Calculated properties

1. tetragonal NbTaHfC3 (I4mm, tetragonal): SevenNet-l3i5 (machine-learned potential) ΔHf -0.74 eV/atom
2. tetragonal Co8LuYb3 (P-4m2, tetragonal): optB88-vdW (remark: doubtful: it includes the strain energy of another functional's geometry) ΔHf -0.21 eV/atom